DFT results

Compound & Space group & Theory & Remark & Result & lab value \\
\hline
rock-salt manganese sulfide & - & DFT (r2SCAN) & - & shear modulus 47.7 GPa; Young's modulus 120 GPa; Poisson ratio 0.26; density 4.19 g/cm³; hydrostatic bulk modulus 83.9 GPa; universal anisotropy index 0.00 & density 3.99 g/cm³ (α, pycnometry), bulk modulus 81 GPa (298 K, isothermal) \\
CuMnSnSe4 & Imma & DFT (r2SCAN) & metallic, and in good metals electrons carry most of the heat & bulk over shear modulus 2.67; longitudinal sound speed 4.16 km/s; transverse sound speed 2.08 km/s; mean sound speed 2.33 km/s; Debye temperature 246 K; minimum lattice thermal conductivity 0.58 W/(m K) & - \\
C8H8Cu2N8 & P21/c & r2SCAN+rVV10 & - & elastic constant (C46) -0.9 GPa & - \\
Cu$_{4}$Te$_{5}$O$_{12}$Cl$_{4}$ & P4/n & DFT (r2SCAN) & - & bulk over shear modulus 2.38; longitudinal sound speed 3.97 km/s; transverse sound speed 2.06 km/s; mean sound speed 2.30 km/s; Debye temperature 269 K; minimum lattice thermal conductivity 0.69 W/(m K) & - \\
Sc$_{2}$Ba$_{2}$O$_{5}$ & Pnma & r2SCAN shifted to the HSE06 gap & - & refractive index at long wavelengths 1.94; electronic permittivity 3.77; refractive index at 589 nm 1.98; birefringence at long wavelengths 0.021; birefringence at 589 nm 0.023; Abbe number 34 & - \\
Ba2Pd6GeB & R-3m & DFT (r2SCAN) & metallic, and in good metals electrons carry most of the heat & bulk over shear modulus 4.30; longitudinal sound speed 3.88 km/s; transverse sound speed 1.64 km/s; mean sound speed 1.85 km/s; Debye temperature 205 K; minimum lattice thermal conductivity 0.55 W/(m K) & - \\
WC-type zirconium monosulfide & P$\bar{6}$m2 & DFT (r2SCAN) & - & bulk modulus 147 GPa & - \\
SrLaBi & I4/mmm & r2SCAN+rVV10 & - & states at the Fermi level 0.67 per eV per atom & - \\
Ti2PdIn & P4/mmm & DFT (r2SCAN) & - & permittivity at 633 nm (ε1) -0.32; permittivity at 633 nm (ε2) 16 & - \\
TlFe(SeO4)2 & R-3 & r2SCAN+U & - & nearest neighbours (Se–O) 1.62 Å; nearest neighbours (Fe–O) 2.01 Å; nearest neighbours (Tl–O) 3.01 Å & - \\
LaNaTeS & R$\bar{3}$m & r2SCAN+rVV10 & - & electron mass (in the ab plane) 1.0 m_e; electron mass (along c) 11 m_e & - \\
MgCo5(P2O7)4 & P-1 & hybrid DFT (HSE06) & - & sizes of the largest moments within atomic spheres (Co) 3.08 μB; sizes of the largest moments within atomic spheres (O) 0.17 μB & - \\
C$_{2}$H$_{8}$Br$_{2}$Si$_{2}$ & Pbca & r2SCAN+rVV10 & - & electron density of states mass 1.7 m_e; effective density of conduction states at 300 K 5.8e+19 per cm³; distance to the next conduction band 0.00 eV; hole mass 4.5 m_e; hole density of states mass 8.2 m_e; effective density of valence states at 300 K 5.9e+20 per cm³ & - \\
La2YIr4Ge3 & P-4m2 & DFT (r2SCAN) & - & unscreened plasma energy of free electrons 3.19 eV; least unscreened plasma energy over polarisations 3.08 eV; lowest plasmon 14.91 eV; sunlight absorbed by an opaque piece 52 %; daylight through a 10 nm film 25 %; width of hyperbolic range 0.00 eV & - \\
SmRbGeS$_{4}$ & P2$_{1}$/m & r2SCAN+rVV10 & - & energy of formation -1.5 eV per atom & - \\
ordered Hf$_{0.5}$Zr$_{0.5}$Al & P4/mmm & DFT (r2SCAN) & - & energy of formation -0.4 eV per atom & - \\
Ti$_{2}$Ac$_{3}$LiO$_{9}$ & P$\bar{3}$m1 & r2SCAN shifted to the HSE06 gap & - & onset of direct absorption at 1 per μm 4.64 eV; computed onset above band gap 0.10 eV; onset of direct absorption at 10 per μm 4.91 eV; direct absorption at 589 nm 0.00 per μm; efficiency of an ideal solar cell 0.5 μm thick by direct absorption 0.0 % & - \\
AlSiSe3 & P-31m & r2SCAN+rVV10 & - & mean Bader charge (Al) 2.17 e; mean Bader charge (Si) 1.64 e; mean Bader charge (Se) -1.27 e & - \\
BSeF & P3m1 & r2SCAN+rVV10 & - & mean Bader basin volume (B) 4.7 Å³; mean Bader basin volume (Se) 26.0 Å³; mean Bader basin volume (F) 16.7 Å³ & - \\
AgIBr$_{4}$ & C2/c & r2SCAN+rVV10 shifted to the HSE06 gap & - & computed onset above band gap 0.04 eV; onset of direct absorption at 10 per μm 2.66 eV; direct absorption at 589 nm 0.00 per μm; efficiency of an ideal solar cell 0.5 μm thick by direct absorption 12.9 % & - \\
RhFeMgO$_{4}$ & P4$_{1}$22 & r2SCAN+U & - & energy of formation -1.9 eV per atom & - \\
AlAg$_{2}$Ca$_{3}$ & P4/mmm & DFT (r2SCAN) & - & interband ε2 (3 eV) 7.5; interband ε2 (5 eV) 3.1 & - \\
HfMnF$_{6}$ & Fm$\bar{3}$m & r2SCAN+U & - & field gradient's asymmetry (F) 0.00 & - \\
ThEuSi$_{2}$O$_{7}$ & C2 & r2SCAN shifted to the HSE06 gap & - & refractive index at long wavelengths 1.76; electronic permittivity 3.11; refractive index at 589 nm 1.81; birefringence at long wavelengths 0.077; birefringence at 589 nm 0.100; onset of direct absorption at 1 per μm 3.09 eV & - \\